Simulation summary

When Hf3N (space group P6322) is calculated with DFT (LDA), the formation enthalpy is -1.18 eV/atom.